Within TASK, the (10-11) surface of V4Pt [R-3m] (10.5 Å film) is found to have a density of states N(E) averaged over approximately E_F ± 0.2 eV of 0.936 states/eV per atom. Within rVV10+U, Se substituting for As in La2PdZnAs2O2 [P-4m2] (1 in 8) is found to have a density of states N(E) averaged over approximately E_F ± 0.4 eV of 0.333 states/eV per atom. the K3Na3Bi2(11-20) surface [#156] (8.4 Å film) was studied in PET-OMat-S (machine-learned potential), where its surface energy σ equals 0.24 J m⁻². Within r2SCAN+rVV10+SOC, neutral nitrogen on the carbon site (next to 6 Ti) in HfTi2C2N [#156] (54-atom cell) is found to have a density of states N(E) averaged over approximately E_F ± 0.4 eV of 0.225 states/eV per atom. Within DFT (PBEsol), the neutral hydrogen interstitial in AlB2-type BaGa2 [#191] (24-atom cell) is found to have a density of states N(E) averaged over approximately E_F ± 0.4 eV of 0.574 states/eV per atom. A neutral Cl vacancy in a sheet of LaH2Cl (72-atom cell) was studied in r2SCAN meta-GGA (remark: doubtful), where its E_vac − E_VBM equals 4.46 eV. A neutral S-on-Mo antisite in TiMoSTe3 [P3m1] (54-atom cell) was studied in r2SCAN+rVV10, where its mean outward NN displacement Δr around the defect equals 0.056 Å and its largest atomic shift in the host crystal equals 0.365 Å. Within PET-OMat-S+D3(BJ) (machine-learned potential), Rb2CdZn2S4 [C2/m] is found to have a formation energy per atom of -1.00 eV atom⁻¹. Sc2Pd8Te [P4/mmm] was studied in HSE06 hybrid DFT, where its density of states N(E) averaged over approximately E_F ± 0.4 eV equals 0.224 states/eV per atom. MoCo3Al2 [P4/mmm] was studied in EAM (force field) (remark: doubtful: it relaxed to a cell whose proportions differ from the given one's by over 8%), where its bulk modulus B equals 114 GPa. The (100) surface of Ca2Pd2Au3 [C2/m] (13.4 Å film) was studied in HSE06 hybrid DFT, where its calculated VBM–CBM gap equals 0.00 eV. Within r2SCAN+rVV10, the LaSb(110) surface [#123] (8.8 Å film) is found to have a work function φ of 3.47 eV. the BaRh2GaAs(100) surface [#107] (4.2 Å film) was studied in HSE06 hybrid DFT (remark: doubtful: it includes the strain energy of another functional's geometry), where its surface energy σ equals 1.12 J m⁻². Mg3Ta2TiOs6 [#65] was studied in DFT (PBEsol), where its density of states N(E) averaged over approximately E_F ± 0.4 eV equals 0.736 states/eV per atom, its arithmetic mean of the Voigt and Reuss shear moduli equals 98.32 GPa, its E_VRH equals 254.0 GPa, its maximum phonon frequency at Γ (simulation cell) equals 350.4 cm^-1, its alloy formation enthalpy from the P4/mmm parent compounds MgTaOs2 and MgTiOs2 equals -3.867 meV/atom and its Poisson's ratio (Voigt–Reuss–Hill average) equals 0.292. A neutral Se vacancy (site 2 of 4) in HfTiPt2Se8 [P2/m] (24-atom cell, from the pure elements) was studied in MACE-MPA-0 (machine-learned potential) (remark: doubtful: it includes the strain energy of another functional's geometry), where its E_f equals 1.64 eV. Within r2SCAN meta-GGA, RuCo2NiAl4 [P4/mmm] (remark: doubtful) is found to have a V/N of 12.0 Å3/atom. Within r2SCAN+rVV10, the (11-20) surface of BaSbAsO6 [P312] (10.3 Å film) (remark: doubtful: it includes the strain energy of another functional's geometry) is found to have a surface energy σ of 1.07 J m⁻². the CoTi2Ge2(100) surface [#127] (9.1 Å film) was studied in r2SCAN+rVV10, where its surface energy σ equals 2.11 J m⁻². Within r2SCAN+rVV10, W2MoCrN4 [#187] is found to have a density of states N(E) averaged over approximately E_F ± 0.2 eV of 0.481 states/eV per atom. Within PET-OMAD-S+D3(BJ) (machine-learned potential), InGa3Te2S2 [#6] is found to have an arithmetic mean of the Voigt and Reuss shear moduli of 17.78 GPa, an E_VRH of 45.68 GPa, a maximum phonon frequency at Γ (simulation cell) of 294.2 cm^-1, an alloy formation enthalpy from the R3m parent compounds Ga2TeS and In2TeS of 35.42 meV/atom and a Poisson's ratio (Voigt–Reuss–Hill average) of 0.285. Within DFT (PBEsol), Ti2SiGe3 [#6] is found to have a Debye temperature from elastic constants of 507.0 K. the ZrNb2WN4(11-20) surface [#156] (7.4 Å film) was studied in HSE06 hybrid DFT, where its calculated VBM–CBM gap equals 0.00 eV. FeIr2Rh [#25] was studied in PBEsol+DMFT (remark: not the ground state), where its largest screened d-shell local moment in the paramagnetic phase equals 1.631 μ_B and its largest instantaneous d-shell magnetic moment equals 2.348 μ_B. Within r2SCAN meta-GGA, the Pt2NiAg(11-20) surface [#166] (5.5 Å film) is found to have an average nearest-neighbour interatomic distance of 2.588 Å, a slab thickness between the outermost nuclei of 4.362 Å and a minimum atomic pair distance r_min of 2.510 Å. The (101) surface of Zr5Al3 [I4/mcm] (7.2 Å film) was studied in r2SCAN meta-GGA, where its average nearest-neighbour interatomic distance equals 2.835 Å, its slab thickness between the outermost nuclei equals 5.783 Å and its minimum atomic pair distance r_min equals 2.772 Å. Within r2SCAN meta-GGA, a neutral missing potassium atom (site 1 of 2) in K2NaInI4 [#10] (32-atom cell, from the pure elements) is found to have an E_f of 3.23 eV. Within r2SCAN meta-GGA, SrCa2Au [#99] is found to have a V/N of 35.0 Å3/atom. Cs2Zn2STe2 [#12] was studied in DFT (PBEsol), where its m_e* equals 0.33 m_e. the CaLaPt4In2(11-20) surface [#187] (11.5 Å film) was studied in HSE06 hybrid DFT, where its calculated VBM–CBM gap equals 0.00 eV. Ga substituting for Zn (site 1 of 3) in Hf6CuZn5 [C2/m] (1 in 10) was studied in DFT (PBEsol), where its density of states N(E) averaged over approximately E_F ± 0.4 eV equals 0.600 states/eV per atom. Within r2SCAN meta-GGA, a neutral Co-on-Ir antisite (next to 2 Co and 10 Ir) in Ir3Co [Pmmm] (32-atom cell) is found to have a mean outward NN displacement Δr around the defect of -0.018 Å and a largest atomic shift in the host crystal of 0.023 Å. Within r2SCAN+rVV10, Au substituting for Pd (12-fold site) in YPd5Si [P4/mmm] (1 in 20) is found to have a density of states N(E) averaged over approximately E_F ± 0.4 eV of 0.182 states/eV per atom.